(0001)-oriented Pt3Al2 surface [P63/mmc, hexagonal], film 19.4 angstroms in thickness by HSE12 -> average DOS within approximately ±0.2 eV of the Fermi level 0.211 states/eV per atom
(110)-oriented MgSc5Ni4 surface [P4/mmm, tetragonal], film 8.9 angstroms in thickness by SG4 -> average DOS within approximately ±0.2 eV of the Fermi level 0.780 states/eV per atom